At the HSE06 on r2SCAN geometries level, SiGe (F-43m) with Mn on 6.25% of the Ge sites (1.5×10²¹ cm⁻³) (ordered alloy, periodic array of neutral dopants, at the undoped r2SCAN lattice, no spin-orbit coupling) (remark: not checked against measurements; unreliable, as the coarse k-mesh may polarize the carriers falsely; its carriers are neither clearly free nor bound) shows a CB edge exchange splitting (minority spin minus majority spin) of -0.260 eV.